Compound, Space group, Case, Method, Remark, Surface energy [J/m²]
RuSi2Ti2 (100), No. 127, t_film = 9.2 Å, HSE, doubtful: it includes the strain energy of another functional's geometry, 2.56